Computed values

vdW-DF2 predicts that PtRhAl2 (I4/mmm) has a lowest optical phonon at the zone centre (negative if imaginary) of 11.35 cm⁻¹.
r2SCAN predicts that CuNa₂PS₄ (#82) has a lowest optical phonon at the zone centre (negative if imaginary) of 54.07 cm⁻¹, a mean electronic relative permittivity of 4.975, a long-wavelength refractive index (mean over directions) of 2.231 and a birefringence (extraordinary less ordinary index) of -0.061.
HSE06 predicts that ZnIrScY (#216) has a lowest optical phonon at the zone centre (negative if imaginary) of 80.97 cm⁻¹.
r2SCAN predicts that MgBe₃SeTe₃ (#160) (-2.4% axial strain in the [0001] direction) has a lowest optical phonon at the zone centre (negative if imaginary) of 37.23 cm⁻¹.
PBEsol predicts that Ru2C (Pnnm) (on the lattice of Co2C) has a lowest optical phonon at the zone centre (negative if imaginary) of 162.5 cm⁻¹.
HSE06+D3 gives trigonal Se (P3121) (-2.25% biaxial strain in the (10-10) plane) a lowest optical phonon at the zone centre (negative if imaginary) of 88.66 cm⁻¹.
PET-OMat-S (machine-learned potential) predicts that BiS₂ (bismuth disulfide) (#15) has a lowest optical phonon at the zone centre (negative if imaginary) of -66.30 cm⁻¹.
PET-OMAD-S (machine-learned potential) predicts that Ni₄W (#87) (-2.4% axial strain in the [110] direction) has a lowest optical phonon at the zone centre (negative if imaginary) of 173.9 cm⁻¹.